Simulation summary

Al₃Hf (space group I4/mmm), free-standing (101) nanofilm (thickness 1.88 nm), D022 structure, 21 atomic layers, both faces Al-terminated and cut 0.90 Å above the next Al layer, 300 K, current along [1-1-1] by PBEsol on rescaled r²SCAN geometries (remark: not checked against measurements; partly reconstructed from the ideal cut) -> ballistic conductance per width 8.98 G₀/nm, ballistic conductance per cross-sectional area 0.370 ×10¹⁵ S/m², ratio to the bulk's ballistic conductance per area 0.764, ratio to the bulk's conductivity (at the same constant relaxation time) 0.609
a Ge dangling bond (backed by two Ge and one O) with added SH near the interface of HfO2 on Ge(001), 0.3 Å into the Ge from interface 2, the lower (001) face of Ge against HfO2 by DFT-r2SCAN (remark: one site in one model; the site was built around H, so may be tight; a lower structure may be missing; a nearby site is lower; a lower state of another sort isn't counted; not checked against measurements) -> binding energy (positive if bound) relative to a free SH radical (charge 0 before and after) 1.55 eV, binding energy (positive if bound) relative to a free SH radical (Fermi level at the VBM of Ge) 1.40 eV, binding energy (positive if bound) relative to a free SH radical (Fermi level at mid-gap of Ge) 1.27 eV, binding energy (positive if bound) relative to a free SH radical (Fermi level at the CBM of Ge) 1.14 eV
diamond-cubic Ge (space group Fd-3m), Bi on Ge's site next to N on Ge's site, at the measured lattice, charge 0, C3v symmetry, local vibrational mode: the only one, 2-fold degenerate by RPBE -> harmonic wavenumber (64-site cell, one k-point) 540 cm-1
4H-SiC, Fᵢ-Sc_Si pair, 4H polytype, charge -1, spin 1/2, on the quasi-cubic site of Si, about C1 symmetry, nucleus: Si with 4 C at 1.81 to 1.88 Å, 1.81 Å from the atom with the most spin by r²SCAN on HSE06 geometries (remark: this charge is never the stable one) -> net spin on the atom (in its Voronoi cell) 0.005 electrons
SiCHCH₂ on Al/Cu-terminated θ-CuAl₂(101) by rev-vdW-DF2 (remark: this method missed its lab check) -> formation energy (against CH4(g), SiH4(g) and H2(g)) 2.14 eV
Pt(C₂H₅)F₅(ads) → PtF₅(ads) + C₂H₅(ads) on Pt(111) by r²SCAN+rVV10//rev-vdW-DF2 (remark: this method puts whole depositions too far uphill) -> reaction energy (each species adsorbed separately) 0.08 eV
Rh in place of one Ru atom 0.3 Å below the Ru(10-11) surface by RPBE on rescaled rev-vdW-DF2 geometries (remark: the same calculation in rev-vdW-DF2 missed its lab check on pure metals) -> substitution energy (Rh taken from solid Rh, Ru returned to solid Ru) -0.38 eV, segregation energy (from the like site 4.4 Å deep, negative if this site is favored) -0.36 eV
β-Si₃N₄, C_Si-C_Si pair, net spin 1 μB at charge +1 and 0 μB at charge 0, in a metastable form at charge 0 by HISS (remark: the pair isn't bound at some charges; such values missed their lab check) -> relaxation energy (charge +1, from the geometry of charge 0) 1.06 eV, Huang Rhys factor (charge +1, from the geometry of charge 0) 12, effective phonon energy (charge +1, along the +1/0 configuration coordinate) 85 meV, relaxation energy (charge 0, from the geometry of charge +1) 1.08 eV, Huang Rhys factor (charge 0, from the geometry of charge +1) 11, effective phonon energy (charge 0, along the +1/0 configuration coordinate) 94 meV
AlCl₃* → AlCl₂* + Cl* on Rh(100) by rev-vdW-DF2 (remark: this method puts whole depositions too far uphill) -> reaction energy (each species adsorbed separately) -0.44 eV
Mo interstitial in a-MgAl₂O₄, charge +3, mean over cells by DFT-r2SCAN (remark: not checked against measurements; a learned potential made the glass) -> barrier to migrate 10 Å from its lowest site 3.29 eV
reaction HfCp(NH)Cl3* → HfCpCl3* + NH* on Hf/N-terminated HfN(100) by rev-vdW-DF2 -> Hf-N distance in the transition state (breaking bond) 2.96 Å, magnitude of the transition state's imaginary frequency (rigid slab) 55 cm-1, net Bader charge on the adsorbate in the transition state -1.73 e, zero-point correction to the forward barrier -0.02 eV
gaseous CoCl2Br, name: bromodichlorocobalt by binary-encounter-Bethe (BEB) theory on G0W0 levels//ωB97X-D3(BJ) (remark: not checked against measurements) -> total electron-impact ionization cross section at 12 eV 0.178 Å², total electron-impact ionization cross section at 15 eV 2.00 Å², total electron-impact ionization cross section at 20 eV 5.20 Å², total electron-impact ionization cross section at 30 eV 9.36 Å², total electron-impact ionization cross section at 50 eV 12.8 Å², total electron-impact ionization cross section at 70 eV 13.5 Å²
aqueous Si-O scission with the H₃PO₄/H₃O⁺ pair as the etchant (Si(OSiH₃)₂(OH)-OSiH₃ cluster for SiO₂), 3 further explicit waters, etchant at 1 mol/L, its parts already together, associative path by r²SCAN-D4/SMD//B3LYP-D4 (remark: this method missed its lab check) -> Gibbs energy barrier at 25 °C (largest rise from the reactants or any minimum reached first) 73.8 kJ/mol, log10 of the Eyring rate per bond in s⁻¹ (25 °C, 1 mol/L of preassociated etchant) -0.1
baddeleyite-type HfO₂, Se_O, charge +1, spin 1/2, on the O site with 3 Hf at a mean 2.08 Å, about C1 symmetry, nucleus: Se with 2 O at 2.44 to 2.55 Å and 4 Hf at 2.49 to 2.91 Å, part of the defect and with the most spin by DFT-HSE06 (remark: this charge is never the stable one; the isotropic part lacks core polarization; in a test radical the isotropic part was over 25% off the all-electron value) -> principal ⁷⁷Se hyperfine value (smallest in size) -308 MHz, principal ⁷⁷Se hyperfine value (middle in size) -314 MHz, principal ⁷⁷Se hyperfine value (largest in size) 661 MHz
V_Ge near the interface of SiO₂ on a strain-relaxed Si₀.₂₅Ge₀.₇₅(001) substrate, 3.3 Å into the Si0.25Ge0.75 from interface 2, at a site bonded to 3 Ge + 1 Si by HISS (remark: one site in one model; shallow levels aren't counted; the defect moves or rebonds away from this site; a nearby site is lower; a lower state of another sort isn't counted; its rebonding leaves an atom further out short of a bond) -> stable charge with the Fermi level at the VBM of Si0.25Ge0.75 0.00 e, stable charge with the Fermi level at the CBM of Si0.25Ge0.75 -4 e
HfSi thermal ALD on HfSi(210), Si-terminated (axes b < c < a), dosing HfI₄, then SiHCl₃, then H₂, doses: 10 Pa for 2 s then 100 Pa for 10 s then 100 Pa for 10 s, with 5 s purges by a mean-field microkinetic model on r²SCAN+rVV10//rev-vdW-DF2 (worse than guessing on published processes) (remark: this model missed its lab check; some by-products' volatility is assumed; self-limited growth) -> net Hf growth per cycle (400 °C) 1.3 atoms/nm², net Si growth per cycle (400 °C) 1.3 atoms/nm²
polar orthorhombic ZrO₂ (space group 29) with cation-site In at 6.25% and compensating O vacancies on 1.56% of the O sublattice, clamped to the polar phase's (001) plane at 0% biaxial strain, in its own lowest orientation, one quasi-random Zr30In2O63 cell by DFT-r2SCAN (remark: not checked against measurements) -> energy relative to the polar Pca21 film 0.0 meV per formula unit
Ir interstitial in a-MgSiO₃, charge +1, mean over cells by HSE06 on r²SCAN geometries (remark: not checked against measurements; a learned potential made the glass) -> barrier to migrate 10 Å from its lowest site 2.63 eV
amorphous SiO_x (x = 1.5) in a supercell of composition Si₄₄O₆₆, one NH3 molecule, at one cell's bottleneck, in a ring of 10 Si and 4 O atoms, centred 1.7 Å from the nearest atom of the undisturbed glass, closest contact H to O 1.98 Å by r²SCAN on r²SCAN+rVV10 geometries (remark: not checked against measurements; the glass is a bond-switching model; for the intact gas, which may also react with the glass; a lower path may be missing) -> barrier to permeation (highest point of the easiest path through the glass, relative to the free gas) 0.80 eV, barrier to diffusion (highest point of the easiest path through the glass, relative to the lowest site) 1.26 eV
Si–Si scission by aqueous NH₄⁺/HF₂⁻ in SiH₂F-SiH₃ (Si cluster model), 3 further explicit waters, etchant at 1 mol/L, its parts already together, associative path by DLPNO-CCSD(T)/CBS//B3LYP-D4 plus ωB97M-V/SMD solvation (remark: this method missed its lab check) -> Gibbs energy of the product complex relative to the separated reactants (25 °C) -120.1 kJ/mol
Ir(CH₂CHCH₂)* ⟶ Ir(CH₂CHCH)* + H* on a 15.3 nm⁻² Si-precovered, Si-terminated IrSi(011) surface (b < a < c), 1.57 nm² cell by harmonic transition-state theory on RPBE//rev-vdW-DF2 (remark: the surface itself rearranges; an adsorbed state may be short-lived; the layer is metastable) -> log10 of the forward rate constant in s⁻¹ (200 °C) -11.4, log10 of the forward rate constant in s⁻¹ (300 °C) -7.1, log10 of the forward rate constant in s⁻¹ (400 °C) -4.1
2H-WSe2 (P63/mmc) with Ge on 2.08% of the Se sites (6.7×10²⁰ cm⁻³), bulk layered crystal, periodic array of neutral dopants, at the undoped r2SCAN+rVV10 lattice, no spin-orbit coupling by r²SCAN on r²SCAN+rVV10 geometries (remark: not checked against measurements) -> energy of the conduction valley at 0.25 of the way from K to H relative to the band edge (undoped host) 0.255 eV, change on doping in the energy of the conduction valley at 0.25 of the way from K to H relative to the band edge -0.011 eV, depth of the valence valley at K below the valence band edge (undoped host) 0.224 eV
elementary step HCOOH* → HCO* + OH* over Mo(321) in the presence of 3.0 preadsorbed (CH₃)₃CN species per nm², 1.67 nm² cell by harmonic transition-state theory on rev-vdW-DF2 (remark: this method missed its lab check on clean surfaces' barriers; the layer has a lower arrangement that the search missed; counts from the reactant's rearranged layer; the top may be too high, as its layer is in a higher form than the reactant's; the search may have missed a lower arrangement of the layer) -> log10 of the backward rate constant in s⁻¹ (300 °C, per site at unit coverages) -7.1
a-InGaZnO (In:Ga:Zn = 2:3:1), O atom (neighbours Ga at 1.87 Å (which has 4 O), Zn at 1.93 Å (4 O), Zn at 2.00 Å (5 O), In at 2.38 Å (5 O)), defect-free, quenched sample 4, 1 eV broadening, energy scale calibrated to ZnO's measured peak by r²SCAN with a full core hole (remark: such values missed their lab check; a learned potential made the glass) -> onset of the O K-edge absorption (where the cross-section reaches 0.25 Mb) 532.64 eV, centroid of the O K-edge absorption (over 528 to 548 eV) 538.62 eV, peak energy of the O K-edge absorption (1st of 3 peaks) 536.0 eV, peak energy of the O K-edge absorption (2nd of 3 peaks) 543.6 eV, peak energy of the O K-edge absorption (3rd of 3 peaks) 545.7 eV